## La2Au4GaSn3 (P-4m2)
DFT-r2SCAN results
ΔH$_f$: -0.69 eV/atom